Crystal  System  Theory  Remark  Activation energy from the adsorbed state [eV]  Saddle-point energy relative to the separated reactants [eV]  Activation barrier in the reverse direction [eV]
amorphous SiO₂ slab with an areal density of 4.1 OH per nm²  etch step (*O)3SiF + H2O(g) → (*O)2SiF(OH) + *OH (H2O breaking the Si-O back bond), at a site where one Si atom starts bonded to F at 1.59, O at 1.60, O at 1.63, O at 1.63 Å, 1.45 nm² cell  rev-vdW-DF2//r2SCAN+rVV10  r2SCAN+rVV10 missed its lab check on barriers; one patch of a glass that a learned potential made; one site of one small amorphous model; the reference surface relaxed to a lower form; the surface is metastable, as it has a lower form  1.36  0.67  1.79